First-principles data

Task: estimate the WC result for NiAl$_4$Si (space group P4/mmm, no. 123).
Answer: density of states within about 0.2 eV of the Fermi level 0.337 states/eV per atom

Q: What does MACE-MPA-0 (machine-learned potential) give for VWRhNi (space group Pmmm, no. 47)?
A: The shear modulus (Hill average) is 105.2 GPa, the Young's modulus (Hill average) is 277.5 GPa, the Poisson's ratio (Hill average) is 0.319, the longitudinal speed of sound in a polycrystal is 5.698 km/s, the transverse speed of sound in a polycrystal is 2.937 km/s and the elastic Debye temperature is 411.3 K.

Task: estimate the PBEsol result for Rb$_2$ZnGeTe$_4$ (space group I$\bar{4}$2m, no. 121).
Answer: computed smallest direct gap 0.697 eV

Task: estimate the GFN1-xTB (tight binding) result for Ga$_5$N$_4$P (space group Imm2, no. 44) (remark: without LO-TO splitting).
Answer: highest zone-center phonon frequency 471 cm-1

Task: estimate the PBEsol result for HfAgSn (space group P6$_3$mc, no. 186) (remark: doubtful).
Answer: Drude plasma energy (along c) 4.577 eV

Q: What does PBEsol give for In$_2$Te$_5$ (space group I4/m, no. 87)?
A: The elastic Debye temperature is 160.3 K.

Q: What does PET-OMat-S (machine-learned potential) give for Mo2RhAg (space group Pmmm)?
A: The formation energy is 0.2 eV/atom.

Task: estimate the HSE06 result for SrSnTe$_2$ (space group Cm, no. 8).
Answer: volume 36 Å³/atom

Q: What does PBEsol give for Cu2InGaO4 (space group C2/m)?
A: The volume is 12 Å³/atom.

Q: What does r2SCAN+SOC give for Nb$_7$Pt (space group I4/mmm, no. 139)?
A: The density of states within about 0.2 eV of the Fermi level is 0.730 states/eV per atom.

Task: estimate the vdW-DF result for La$_4$RuCu (space group Cmmm, no. 65) (at the lattice parameters of La$_4$RuIr).
Answer: density of states within about 0.2 eV of the Fermi level 1.316 states/eV per atom

Q: What does HSE06+D3(BJ) give for W$_4$S$_3$Se$_5$ (space group P3m1, no. 156) ((0001) plane strained biaxially by -1.2%)?
A: The computed band gap is 1.1 eV.

Task: estimate the r2SCAN result for InAlPAs (space group R3m) (+1% biaxial strain in the (0001) plane, other dimensions held).
Answer: mean distance to the nearest neighbour 2.446 Å, shortest distance from In to its first shell of neighbours 2.549 Å and longest distance from In to its first shell of neighbours 2.652 Å

Q: What does r2SCAN+rVV10 give for TaW2CN2 (space group C2) (at 5 GPa)?
A: The density of states within about 0.2 eV of the Fermi level is 0.303 states/eV per atom.

Q: What does PBEsol+DMFT give for Fe$_2$CoPtNi$_2$ (space group P4mm, no. 99) ((110) plane strained biaxially by -1.6%)?
A: The computed band gap is 0.0 eV.

Task: estimate the HSE06 result for Li$_2$Ba$_2$SbBi (space group P$\bar{6}$m2, no. 187).
Answer: computed band gap 1.2 eV

Task: estimate the MACE-MPA-0 (machine-learned potential) result for Ti$_3$Rh (space group Fm$\bar{3}$m, no. 225) (remark: not the ground state).
Answer: bulk modulus 153 GPa

Task: estimate the LDA result for tetragonal perovskite PbTiO$_3$ ((100) plane strained biaxially by +1%).
Answer: energy relative to the unstrained cell 1.737 meV/atom and mean in-plane stress, positive in tension 2.219 GPa

Task: estimate the r2SCAN result for Fr2Rb2CuAg3Te4 (space group Cm).
Answer: formation energy -0.7 eV/atom

Q: What does PET-OMAD-S (machine-learned potential) give for Rb$_2$SnMg$_2$Te$_4$ (space group C2/m, no. 12)?
A: The shear modulus (Hill average) is 11.82 GPa, the Young's modulus (Hill average) is 29.61 GPa, the Poisson's ratio (Hill average) is 0.252, the longitudinal speed of sound in a polycrystal is 2.826 km/s, the transverse speed of sound in a polycrystal is 1.627 km/s and the elastic Debye temperature is 164.3 K.

Q: What does r2SCAN give for Zn$_3$Si (space group Cmmm, no. 65)?
A: The density is 6.382 g/cm³, the mean distance to the nearest neighbour is 2.679 Å, the lattice constant a is 5.610 Å, the lattice constant b is 7.766 Å, the lattice constant c is 2.679 Å and the mean distance from the Zn site to its 12 nearest neighbours is 2.743 Å.

Task: estimate the PBEsol result for TiRu$_3$O$_8$ (space group Immm, no. 71).
Answer: volume 10 Å³/atom

Task: estimate the HSE06 result for Zn$_3$Ta$_2$O$_8$ (space group Cmce, no. 64).
Answer: highest zone-centre vibration of the computed cell 889.0 cm⁻¹

Q: What does r2SCAN give for CsRbCa$_2$P$_2$ (space group P4mm, no. 99)?
A: The lattice constant a is 5.073 Å, the lattice constant c is 7.944 Å, the density is 2.928 g/cm³ and the mean distance to the nearest neighbour is 3.119 Å.